Calculated properties

Formula	Space group	System	Method	Remark	Result
SiICH₂CHCH₂(a) → SiCH₂CHCH₂(a) + I(a) on the Si-terminated (111) face of CoSi₂	-	-	r2SCAN+rVV10//rev-vdW-DF2	the same calculation in rev-vdW-DF2 missed its lab check	activation energy from the adsorbed reactant 0.52 eV
(Be, F) co-doped rutile TiO$_2$ with 1 Be replacing Ti and 2 F replacing O in 8 formula units	-	lowest arrangement found, stress-free, space group Cm, the ideal rutile cell's axes a ≤ b	DFT (PBEsol)	not checked against measurements	lattice parameter a 4.595 Å; b 4.643 Å; unit-cell edge length c 2.922 Å; V/Z 31.16 Å3; max. cell-angle deviation from 90° 0.5 °
β-ZrF4(100)	-	reaction ZrI3* + F* → Zr vacancy + ZrFI3(g) at a top Zr atom (originally bonded to 6 F), 1.54 nm² cell	ωB97M-V//r2SCAN+rVV10	not checked against measurements	energy to desorb the etch product 2.40 eV
gaseous 1,3-diisopropyltriazene (Htriaz)	-	C atom (bonded to H, N and 2 C; C-N 1.47 Å, C-C 1.52 Å), isolated molecule	r2SCAN ΔSCF on r2SCAN+rVV10 geometries	-	C 1s XPS binding energy on the vacuum scale with single-line experimental calibration 290.94 eV; XPS chemical shift of C 1s vs. C bonded to 4 H in CH$_4$(g) 0.10 eV; C 1s CLS in the initial-state approximation, relative to C bonded to 4 H in an isolated CH$_4$ molecule 1.22 eV; C 1s final-state shift (screening part only) vs. C bonded to 4 H in CH$_4$(g) -1.12 eV
α-quartz SiO2	P3221	interstitial K, charge +1, atom: Si with 4 O at 1.59 to 1.64 Å, 3.0 Å from the defect	r2SCAN ΔSCF	such values missed their lab check; the frozen core may make Si's shifts 10 to 20% too large	E$_B$(Si 2p) − E$_B$(Si 2p, perfect crystal) 1.14 eV; initial-state contribution to the Si 2p core-level shift relative to the perfect crystal 1.18 eV; final-state term of the Si 2p CLS (referenced to the defect-free bulk) -0.04 eV
the reaction Mo(acac)3* + O* → Mo(acac)2* + CH3C(O)2CHC(CH3)O* on Mo(110)	-	acac: acetylacetonate	harmonic transition-state theory on RPBE//rev-vdW-DF2	a much lower path may exist; only an estimate, as no saddle converged	log10 of the forward rate constant in site⁻¹ s⁻¹ at 200 °C and unit coverages -6.8; log10 of the forward rate constant in site⁻¹ s⁻¹ at 300 °C and unit coverages -3.2; log10 of the forward rate constant in site⁻¹ s⁻¹ at 400 °C and unit coverages -0.8; log10(k$_{rev}$/s⁻¹) at 300 °C, per site at unit coverages 5.3
gaseous ZnC7H15NS2 in the saturated vapor over solid Zn2(S2CNEt2)2(Et)2	-	molecular crystal, space group P21/c, 2 formula units per primitive cell	rev-vdW-DF2	this method missed its lab check on differences between like compounds; melting and decomposition are ignored; this method overstates metal-organics' vapor pressures, on average over tenfold; this functional's sublimation energies depend on the pseudopotentials	mole fraction at the temperature giving a vapor pressure of 1 Torr 1
N on O's site in amorphous Ga-Zn oxide (Ga:Zn = 2:1)	-	at an O site originally bonded to Ga at 1.85 Å, Ga at 1.92 Å, Zn at 2.20 Å, Zn at 2.24 Å	r2SCAN meta-GGA	a learned potential made the glass; not checked against measurements, and a related check on crystals missed; one site in one model; may include the glass's own relaxation	(1+/1-) thermodynamic transition level above the valence band edge 0.81 eV
gaseous [CdMe2]2	-	-	PBE0-D3(BJ)	-	Cd-C internuclear separation (center-ligand) 2.112 Å; partial charge on the central Cd from IAO population analysis 1.11 e; central-atom Cd charge from Bader charge analysis 0.72 e; M–M distance, where M is the central atom 3.314 Å
gas-phase reaction BCl2I → BClI + Cl	-	-	a collision-limit estimate on ωB97M(2)//PBE0-D3(BJ)	not checked against measurements	log10(k∞,max/s⁻¹) at 200 °C -36.9; log10(k∞,max/s⁻¹) at 300 °C -27.5; log10(k∞,max/s⁻¹) at 400 °C -20.9
tungstenite (tungsten disulfide)	No. 194	substitutional Sn on the W site	r2SCAN+rVV10 with HSE06 band edges	a lower state may be missing	(0/1-) thermodynamic transition level above the valence band edge 0.45 eV; (0/1-) thermodynamic transition level below the conduction band edge 1.13 eV
the aqueous cleavage of the Ge-H bond of GeH(GeH3)2-H (a cluster model of germanium) by water	-	4 further explicit waters, in pure water, direct path with no adduct	ωB97M-V/C-PCM//B3LYP-D4	this method missed its lab check; ωB97M-V's barriers for Ge and SiGe are far above those from measured etch rates	Gibbs energy of activation at 25 °C taken as the largest increase from the reactants or any preceding minimum 205.6 kJ/mol; lg(k/s⁻¹) per bond from Eyring theory in pure H2O at 25 °C -23.2